compound & space group & measured & theory & result \\
\hline
Na2Ti2Si2O9 & #60 & refractive index 2.01 (ramsayite, at 589 nm, anisotropic crystal) & HSE06, of the electrons alone, at long wavelengths & refractive index 1.866; optical anisotropy Δn 0.087 \\
L12 Pd3Sn & Pm-3m & - & DFT (r2SCAN) & vF 3.81 10⁵ m/s \\
Zr3Pt & #223 & - & r2SCAN+rVV10 & calculated VBM–CBM gap 0.00 eV \\
LiNi2Be & #225 & - & DFT (r2SCAN) & net magnetic moment μ 0.00 μB per atom \\